When the SiH$_2$OH* fragmentation step giving SiH$_2$* + OH* on an Mo(321) slab is calculated with harmonic transition-state theory on optB88-vdW//rev-vdW-DF2 (remark: the same calculation in rev-vdW-DF2 missed its lab check on barriers), the lg(k$_{fwd}$/s⁻¹) at 200 °C is 8.7, the lg(k$_{fwd}$/s⁻¹) at 300 °C is 9.4, the lg(k$_{fwd}$/s⁻¹) at 400 °C is 9.8 and the log₁₀(k_−1/s⁻¹), reverse step, per site with θ = 1 for each reacting adsorbate, T = 300 °C is 3.3.
We ran harmonic transition-state theory on r2SCAN+rVV10//rev-vdW-DF2 on the reaction CH3NHC* → CH3NC* + H* on Ru(0001) (remark: the same calculation in rev-vdW-DF2 missed its lab check on barriers) and found that its lg(k$_{fwd}$/s⁻¹) at 200 °C is 2.8, its lg(k$_{fwd}$/s⁻¹) at 300 °C is 4.7, its lg(k$_{fwd}$/s⁻¹) at 400 °C is 6.0 and its log₁₀(k_−1/s⁻¹), reverse step, per site with θ = 1 for each reacting adsorbate, T = 300 °C is 3.8.
We ran harmonic transition-state theory on r2SCAN+rVV10//rev-vdW-DF2 on cyclo[C(CHCH$_3$)CHCHCHCH]* + O* → cyclo[C(CHCH$_2$)CHCHCHCH]* + OH* on Rh(111) (remark: the same calculation in rev-vdW-DF2 missed its lab check on barriers; the slab's lower magnetic state isn't used) and found that its base-10 logarithm of the per-site forward rate constant in s⁻¹ at 200 °C and unit coverages is -0.2, its base-10 logarithm of the per-site forward rate constant in s⁻¹ at 300 °C and unit coverages is 2.0, its base-10 logarithm of the per-site forward rate constant in s⁻¹ at 400 °C and unit coverages is 3.6 and its log₁₀(k_−1/s⁻¹), reverse step, per site with θ = 1 for each reacting adsorbate, T = 300 °C is 2.3.
When the loss of one H atom from adsorbed CCH$_2$CH$_2$C to the Ir(111) surface, leaving CCH$_2$CHC* and H* is calculated with harmonic transition-state theory on r2SCAN+rVV10//rev-vdW-DF2 (remark: the same calculation in rev-vdW-DF2 missed its lab check on barriers), the lg(k$_{fwd}$/s⁻¹) at 200 °C is 4.4, the lg(k$_{fwd}$/s⁻¹) at 300 °C is 5.9, the lg(k$_{fwd}$/s⁻¹) at 400 °C is 6.9 and the log₁₀(k_−1/s⁻¹), reverse step, per site with θ = 1 for each reacting adsorbate, T = 300 °C is 6.3.